| Formula | Space group | Functional | V/N [Å³ per atom] |
|---|---|---|---|
| MgPdInSn | P3m1, #156 | optB86b-vdW | 23.0 |